Computed values

crystal & space group & method & remark & mixing energy relative to CsRbNa$_4$As$_2$ and CsRbNa$_4$P$_2$ in the Pmm2 structure [meV/atom] \\
\hline
CsRbNa4AsP & C2 & GGA-PBEsol & - & 0.239 \\
ordered Cs$_{0.5}$Rb$_{0.5}$Na$_2$As$_{0.75}$P$_{0.25}$ & Fmm2 & rMS-RPBEl & doubtful: it includes the strain energy of another functional's geometry & 0.101 \\